1. (-111) face of β-ZrF4, ligand transfer F* + AlCl(CH3)2 → Cl* + AlF(CH3)2, which hands Cl to a top Zr atom (originally bonded to 6 F), 1.80 nm² surface cell: r2SCAN+rVV10 q_TS(Zr) of the reacting atom (Bader) 2.83 e, q_TS(F) of the reacting atom (Bader) -0.87 e, q_TS(Al) of the reacting atom (Bader) 2.40 e, q_TS(Cl) of the reacting atom (Bader) -0.62 e